PbTa<sub>2</sub>V<sub>2</sub>O<sub>11</sub> (space group R-3m); DFT-HSE06; formation energy: -2.57 eV per atom
hexagonal perovskite Ba<sub>5</sub>Ta<sub>4</sub>O<sub>15</sub>; DFT (LDA) (remark: doubtful: it includes the strain energy of another functional's geometry); formation energy: -3.38 eV per atom
Rb<sub>2</sub>KNaPb<sub>4</sub>Sb<sub>4</sub> (space group Cm); DFT-r2SCAN; formation energy: -0.41 eV per atom
TiSn2TaSe5S3 (space group Pm); SOGGA (remark: doubtful: it includes the strain energy of another functional's geometry); formation energy: -0.66 eV per atom
PbTe3 (space group P4/nmm); DFT-r2SCAN; formation energy: -0.15 eV per atom
Sb2STe2 (space group R-3m), sheet, 1 layer; DFT (LDA); formation energy: -0.16 eV per atom
Ru<sub>2</sub>Rh<sub>3</sub>Co<sub>5</sub> (space group P3m1); DFT-HSE06; formation energy: -0.04 eV per atom
Ta<sub>2</sub>RuNiSi<sub>2</sub> (space group R3m); DFT-PBEsol; formation energy: -0.48 eV per atom
Co<sub>5</sub>Pd<sub>3</sub> (space group P3m1); MACE-MPA-0 (machine-learned potential); formation energy: 0.07 eV per atom
PtTeSe<sub>4</sub> (space group C2/m); HSE06+D3(BJ) (remark: doubtful: it includes the strain energy of another functional's geometry); formation energy: -0.06 eV per atom
Ag<sub>4</sub>AlIn<sub>3</sub>Se<sub>8</sub> (space group C2); DFT-PBEsol; formation energy: -0.42 eV per atom
WMo2Se3Te3 (space group Cm); vdW-DF-cx (remark: doubtful: it includes the strain energy of another functional's geometry); formation energy: -0.33 eV per atom
quaternary Heusler CrFeCoGe (space group F-43m); OFR2 (remark: doubtful: it includes the strain energy of another functional's geometry); formation energy: -0.07 eV per atom
Mn<sub>4</sub>FeNi<sub>15</sub> (space group P4/mmm); BEEF-vdW (remark: doubtful: it includes the strain energy of another functional's geometry); formation energy: -0.10 eV per atom
Hf<sub>4</sub>Ta<sub>4</sub>MnRu<sub>7</sub> (space group P-43m); DFT-PBEsol; formation energy: -0.49 eV per atom
Mg<sub>2</sub>MoWN<sub>4</sub> (space group C2/m); DFT-PBEsol; formation energy: -1.09 eV per atom
NiAgAl<sub>2</sub> (space group P4/mmm); DFT-HSE06 (remark: doubtful: it includes the strain energy of another functional's geometry); formation energy: -0.39 eV per atom
Fe<sub>3</sub>PdNi<sub>6</sub> (space group P2<sub>1</sub>/m); DFT-PBEsol; formation energy: -0.02 eV per atom
Zr<sub>2</sub>ScPt<sub>3</sub>Zn<sub>3</sub> (space group Amm2); r2SCAN+D3(BJ)-ATM; formation energy: -0.93 eV per atom
FeCo5Zn2 (space group I4/mmm); DFT-r2SCAN (remark: doubtful: it includes the strain energy of another functional's geometry); formation energy: -0.04 eV per atom
TaPt5 (space group Cmmm); DFT-HSE06 (remark: doubtful: it includes the strain energy of another functional's geometry); formation energy: -0.66 eV per atom
LiBa2Sr2Bi3O12 (space group Fmmm); MACE-MPA-0+D3(BJ) (machine-learned potential); formation energy: -2.01 eV per atom
HfZrN<sub>2</sub>O (space group I4mm); TM (remark: doubtful: it includes the strain energy of another functional's geometry); formation energy: -2.16 eV per atom
CaAu<sub>2</sub>AgAl<sub>2</sub> (space group P-3m1); TM (remark: doubtful: it includes the strain energy of another functional's geometry); formation energy: -0.41 eV per atom
Ti<sub>3</sub>Rh<sub>3</sub>Pt<sub>3</sub>CuPd<sub>2</sub> (space group P-1); DFT-HSE06; formation energy: -0.84 eV per atom
Mg<sub>4</sub>ZnCd<sub>3</sub>Te<sub>8</sub> (space group C2); r2SCAN+D3(BJ) (remark: doubtful: it includes the strain energy of another functional's geometry); formation energy: -0.77 eV per atom
Tl<sub>4</sub>NiPtBr<sub>8</sub> (space group I4/mmm); SevenNet-l3i5 (machine-learned potential); formation energy: -0.70 eV per atom
Co3Pd5Ni2 (space group P3m1); SOGGA (remark: doubtful: it includes the strain energy of another functional's geometry); formation energy: 0.09 eV per atom
RuRh<sub>8</sub> (space group I4/mmm); DFT-HSE06 (remark: doubtful: it includes the strain energy of another functional's geometry); formation energy: 0.00 eV per atom
La<sub>2</sub>Ni<sub>2</sub>Ga (space group Cmmm); optB88-vdW (remark: doubtful: it includes the strain energy of another functional's geometry); formation energy: -0.47 eV per atom
CdZn<sub>2</sub>O<sub>3</sub> (space group Cc); r2SCAN+D4; formation energy: -1.49 eV per atom
Mg3N2 (space group Ia-3); PET-OMat-S (machine-learned potential); formation energy: -0.80 eV per atom [experimental value: formation enthalpy -461.1 kJ/mol (298 K)]